DFT results

At the DFT (PBEsol) level, Ag2Cu3 in R-3m (+2.25% shear strain between [1-100] and [0001]) shows a N(E) within ~0.2 eV of EF of 0.283 states/eV per atom, a strain energy per atom of 0.826 meV/atom and a τ of 0.778 GPa.
According to PET-OMAD-S (machine-learned potential), PdIn in Pm-3m has a volume of 17.1 Å3/atom.
At the SevenNet-0+D3(BJ) (machine-learned potential) level, MgCd2ZnS4 in P3m1 (remark: without LO-TO splitting) shows a highest optical phonon frequency at Γ of 346 1/cm.
At the DFT (PBE) level, RbPb2O6I in Fm-3m (remark: doubtful) shows a harmonic average of the effective mass of holes over crystal directions of 2.898 m0.